Crystal, Symmetry, Theory, Isochoric specific heat at 298 K [J/(g K)]
tetragonal SrLa2Te4, I-42d, r2SCAN+rVV10, 0.195